{"compound": "the aqueous reaction HCl + Zn(OH)(OIn(OH)2(H2O))(H2O)2 → InCl(OH)2(H2O) + Zn(OH)2(H2O)2", "system": "undissociated molecules at 1 mol/L in pure water, no explicit solvent", "method": "ωB97M-V/C-PCM//B3LYP-D4", "remark": "checked against only a few measurements", "reaction free energy at 25 °C [kJ/mol]": -9.5}
{"compound": "aqueous reaction with reactants H2O2 and SiH(OH)(AsH2)(SiH3) and products H2O and Si(OH)2(AsH2)(SiH3)", "system": "1 molar in pure water, molecules treated as undissociated, explicit solvent omitted", "method": "r2SCAN-D4/SMD//B3LYP-D4", "remark": "checked against only a few measurements", "reaction free energy at 25 °C [kJ/mol]": -432.2}
{"compound": "the aqueous reaction H2O2 + Ge(OH)3(NHGe(OH)3) → Ge(OH)3(OOH) + Ge(OH)3(NH2)", "system": "undissociated molecules at 1 mol/L in pure water, no explicit solvent", "method": "ωB97M-V/C-PCM//B3LYP-D4", "remark": "checked against only a few measurements", "reaction free energy at 25 °C [kJ/mol]": -2.6}
{"compound": "the aqueous reaction CH3C(O)OOH + SiH2(OH)(AsH2) → CH3COOH + SiH2(OH)(OAsH2)", "system": "undissociated molecules at 1 mol/L in pure water, no explicit solvent", "method": "ωB97M-V/C-PCM//B3LYP-D4", "remark": "checked against only a few measurements", "reaction free energy at 25 °C [kJ/mol]": -382.7}
{"compound": "aqueous-phase reaction of Zr(OH)3(OZr(OH)3) with H2O to give two molecules of Zr(OH)4", "system": "1 molar in pure water, molecules treated as undissociated, explicit solvent omitted", "method": "DLPNO-CCSD(T)/CBS//B3LYP-D4 plus ωB97M-V/SMD solvation", "remark": "checked against only a few measurements", "reaction free energy at 25 °C [kJ/mol]": 14.0}
{"compound": "process H2O + Ti(OH)3(OSi(OH)3) → Si(OH)4 + Ti(OH)4 in the aqueous phase", "system": "1 molar in pure water, molecules treated as undissociated, explicit solvent omitted", "method": "ωB97M-V/SMD//B3LYP-D4", "remark": "checked against only a few measurements", "reaction free energy at 25 °C [kJ/mol]": 3.1, "electronic energy change of the reaction [kJ/mol]": 30.6}
{"compound": "aqueous reaction SiF3(N(SiH3)2) + H3PO4 → SiF3(OP(O)(OH)2) + SiH3(NHSiH3)", "system": "1 molar in pure water, molecules treated as undissociated, explicit solvent omitted", "method": "DLPNO-CCSD(T)/CBS//B3LYP-D4 plus ωB97M-V/SMD solvation", "remark": "checked against only a few measurements", "reaction free energy at 25 °C [kJ/mol]": -16.5}
{"compound": "aqueous reaction with reactants H2O2 and Si(OH)2(OSiH3)2 and products Si(OH)2(OOH)(OSiH3) and SiH3(OH)", "system": "1 molar in pure water, molecules treated as undissociated, explicit solvent omitted", "method": "r2SCAN-D4/SMD//B3LYP-D4", "remark": "checked against only a few measurements", "reaction free energy at 25 °C [kJ/mol]": 28.0}
{"compound": "the aqueous reaction H2O + Si(OH)3(SnH3) → Si(OH)4 + SnH4", "system": "undissociated molecules at 1 mol/L in pure water, no explicit solvent", "method": "r2SCAN-D4/SMD//B3LYP-D4", "remark": "checked against only a few measurements", "reaction free energy at 25 °C [kJ/mol]": -105.2}
{"compound": "aqueous reaction with reactants HBr and GaCl2(PH2)(H2O) and products PH3 and GaBrCl2(H2O)", "system": "1 molar in pure water, molecules treated as undissociated, explicit solvent omitted", "method": "r2SCAN-D4/SMD//B3LYP-D4", "remark": "checked against only a few measurements", "reaction free energy at 25 °C [kJ/mol]": -73.1}
{"compound": "aqueous reaction H3PO4 + [Al(OH)3(NH2)]⁻ → NH3 + [P(O)(OH)2(OAl(OH)3)]⁻", "system": "1 molar in pure water, molecules treated as undissociated, explicit solvent omitted", "method": "ωB97M-V/SMD//B3LYP-D4", "remark": "checked against only a few measurements", "reaction free energy at 25 °C [kJ/mol]": -130.3, "electronic energy change of the reaction [kJ/mol]": -144.8}
{"compound": "the aqueous reaction H2O + SiH(SiH3)2(OSiH3) → Si(OH)(SiH3)2(OSiH3) + H2", "system": "undissociated molecules at 1 mol/L in pure water, no explicit solvent", "method": "ωB97M-V/C-PCM//B3LYP-D4", "remark": "checked against only a few measurements", "reaction free energy at 25 °C [kJ/mol]": -81.1}
{"compound": "aqueous reaction with reactants Si(OH)2(CH3)(OSiH3) and NH3 and products Si(OH)2(CH3)(NH2) and SiH3(OH)", "system": "1 molar in pure water, molecules treated as undissociated, explicit solvent omitted", "method": "DLPNO-CCSD(T)/CBS//B3LYP-D4 plus ωB97M-V/SMD solvation", "remark": "checked against only a few measurements", "reaction free energy at 25 °C [kJ/mol]": 56.4}
{"compound": "solution-phase process Si(NH2)3(N(CH3)(SiH3)) + HF → SiH3(NHCH3) + SiF(NH2)3 (solvent: water)", "system": "1 molar in pure water, molecules treated as undissociated, explicit solvent omitted", "method": "r2SCAN-D4/SMD//B3LYP-D4", "remark": "checked against only a few measurements; the continuum hydrates HF too weakly", "reaction free energy at 25 °C [kJ/mol]": -99.5}
{"compound": "aqueous reaction with reactants Si(NH2)3(NHSiH3) and H2O2 and products SiH3(NH2) and Si(NH2)3(OOH)", "system": "1 molar in pure water, molecules treated as undissociated, explicit solvent omitted", "method": "DLPNO-CCSD(T)/CBS//B3LYP-D4 plus ωB97M-V/SMD solvation", "remark": "checked against only a few measurements", "reaction free energy at 25 °C [kJ/mol]": -24.3}
{"compound": "the aqueous reaction H2O + SiH(OH)2(NHSiH3) → SiH3(NH2) + SiH(OH)3", "system": "undissociated molecules at 1 mol/L in pure water, no explicit solvent", "method": "LC-ωPBE-D3(BJ)/SMD//B3LYP-D4", "remark": "checked against only a few measurements", "reaction free energy at 25 °C [kJ/mol]": -34.2}
{"compound": "aqueous reaction with reactants HF and GeH2(OH)(GeH3) and products GeH4 and GeH2F(OH)", "system": "1 molar in pure water, molecules treated as undissociated, explicit solvent omitted", "method": "LC-ωPBE-D3(BJ)/SMD//B3LYP-D4", "remark": "checked against only a few measurements; the continuum hydrates HF too weakly", "reaction free energy at 25 °C [kJ/mol]": -46.8}
{"compound": "aqueous reaction with reactants H2O and SiH(SiH3)(OSiH3)2 and products Si(OH)(SiH3)(OSiH3)2 and H2", "system": "1 molar in pure water, molecules treated as undissociated, explicit solvent omitted", "method": "PBE0-D3(BJ)/SMD//B3LYP-D4", "remark": "checked against only a few measurements", "reaction free energy at 25 °C [kJ/mol]": -83.7}
{"compound": "H3PO4 + Sn(OH)3(OIn(OH)2(H2O)) → Sn(OH)3(OP(O)(OH)2) + In(OH)3(H2O) (aqueous phase)", "system": "1 molar in pure water, molecules treated as undissociated, explicit solvent omitted", "method": "PBE0-D3(BJ)/SMD//B3LYP-D4", "remark": "checked against only a few measurements", "reaction free energy at 25 °C [kJ/mol]": -4.5}
{"compound": "aqueous reaction with reactants Br2 and GaCl2(PH2)(H2O) and products PH2Br and GaBrCl2(H2O)", "system": "1 molar in pure water, molecules treated as undissociated, explicit solvent omitted", "method": "ωB97M-V/C-PCM//B3LYP-D4", "remark": "checked against only a few measurements", "reaction free energy at 25 °C [kJ/mol]": -186.5}
{"compound": "aqueous reaction with reactants CH3C(O)OOH and SiH2F(SiH3) and products CH3COOH and SiH2F(OSiH3)", "system": "1 molar in pure water, molecules treated as undissociated, explicit solvent omitted", "method": "ωB97M-V/C-PCM//B3LYP-D4", "remark": "checked against only a few measurements", "reaction free energy at 25 °C [kJ/mol]": -539.6}
{"compound": "aqueous reaction with reactants HF and Ge(SiH3)(OSiH3)3 and products GeF(OSiH3)3 and SiH4", "system": "1 molar in pure water, molecules treated as undissociated, explicit solvent omitted", "method": "DLPNO-CCSD(T)/CBS//B3LYP-D4 plus ωB97M-V/SMD solvation", "remark": "checked against only a few measurements; the continuum hydrates HF too weakly", "reaction free energy at 25 °C [kJ/mol]": -31.2}
{"compound": "aqueous reaction with reactants NH3 and SiH2(SiH3)2 and products SiH2(NH2)(SiH3) and SiH4", "system": "1 molar in pure water, molecules treated as undissociated, explicit solvent omitted", "method": "DLPNO-CCSD(T)/CBS//B3LYP-D4 plus ωB97M-V/SMD solvation", "remark": "checked against only a few measurements", "reaction free energy at 25 °C [kJ/mol]": -27.5}
{"compound": "aqueous reaction H2O + Si(OH)2(NHSiH3)(OP(O)(OH)2) → SiH3(NH2) + Si(OH)3(OP(O)(OH)2)", "system": "1 molar in pure water, molecules treated as undissociated, explicit solvent omitted", "method": "ωB97M-V/SMD//B3LYP-D4", "remark": "checked against only a few measurements", "reaction free energy at 25 °C [kJ/mol]": -34.3, "electronic energy change of the reaction [kJ/mol]": -15.3}